Calculated properties

formula	symmetry	method	computed band gap [eV]
Rb2CaF4	I4/mmm	hybrid DFT (HSE06)	8.17